Computed values

At the HSE06+D3(BJ) level, HfSn2Te6 (P-3m1) (-1% biaxial strain in the (0001) plane) shows an average volume per atom of 29.2 Å³ per atom.